DFT results

DFT-r2SCAN run on ordered Hf₀.₂Ti₀.₈Zn [P4/mmm] finished: mean atomic volume = 16 Å³/atom
PET-OMAD-S (machine-learned potential) run on ScBiSe₃ [P2₁/m] finished: mean atomic volume = 27 Å³/atom